Simulation summary

When an O atom (bonded to 1 Ga and 3 Zn; 2.66 Å from the defect) at an O vacancy (charge +2; the missing O was bonded to 1 Ga and 3 Zn; nearest metals Ga at 2.0 Å, Zn at 2.1 Å, Zn at 2.6 Å, Zn at 2.7 Å and Ga at 3.2 Å) in amorphous Ga-Zn oxide (Ga:Zn = 1:5) is calculated with HSE06 on r2SCAN geometries (remark: such values missed their lab check; a learned potential made the glass), the oxygen-17 quadrupolar coupling C_Q is 3.19 MHz. We ran r2SCAN meta-GGA on an O atom (bonded to 2 In and 1 Ga; 3.02 Å from the defect) at an O vacancy (charge +2; the missing O was bonded to 2 In and 1 Ga; nearest metals In at 2.1 Å, Ga at 2.2 Å, In at 2.5 Å, In at 2.9 Å and In at 3.1 Å) in amorphous ternary oxide containing indium and gallium in a mole ratio of 1 to 2 (remark: such values missed their lab check; a learned potential made the glass; includes a lasting rearrangement of the glass) and found that its oxygen-17 quadrupolar coupling C_Q is 6.24 MHz and its quadrupole asymmetry parameter η is 0.59. We ran rev-vdW-DF2 on Ir(C2H4)Cp adsorbed on Ir(100) (remark: an adsorbate's ring lies on the surface, and has nearly left its metal) and found that its q_Bader(ads) is -0.10 e, its adsorbate-induced work function change, one adsorbate per 1.19 nm² is -1.24 eV and its ω_max of the adsorbate (harmonic) is 3100 cm-1. When an intermediate in the gas-phase formation of ReHCl4 and Al(CH3)2Cl from ReCl5 and AlH(CH3)2 via ligand exchange (triplet, with both the old and the new bonds, off the path) is calculated with ωB97X-D3(BJ), the Re-Cl bond length (bond that breaks during the reaction) is 2.47 Å, the bond order (Mayer) of the Re–Cl bond broken on going from reactants to products is 0.54, the Al-H bond length (bond that breaks during the reaction) is 1.82 Å, the bond order (Mayer) of the Al–H bond broken on going from reactants to products is 0.27, the Re-H internuclear distance for the bond formed in going from reactants to products is 1.75 Å and the Mayer bond order of the Re–H bond formed in the reaction is 0.61.